First-principles data

ordered ZnSnAs1.5P0.5 [C2, #5] / r2SCAN / energy of formation: -0.26 eV per atom
Ba3V2O8 [R-3m, #166], (0001) facet / r²SCAN+rVV10 / ionization potential: 4.74 eV
Fe3Cu [Pm-3m, #221] / PBEsol+DMFT at 600 K with a fixed double counting / magnetic ions' share of the states at the poorer edge of the gap by DMFT, taken as 0 if there is no gap or a wide band sets it: 0.00 % / mean lasting moment of the Fe atoms by DMFT: 1.96 μB
Na5Ca2Al(PO4)4 [Cc, #9], (010) facet / r2SCAN / surface energy: 0.78 J/m²
CoBe [Pm-3m, #221] / r2SCAN / bulk modulus: 208 GPa
cubic SrCoO3, (211) facet / r2SCAN / work function: 5.65 eV
NiPtF6 [R-3, #148] / r²SCAN+U / theoretical least direct gap: 2.78 eV
CaAl4Si2O10(OH)2 [Cc] / HSE06 / theoretical band gap: 6.60 eV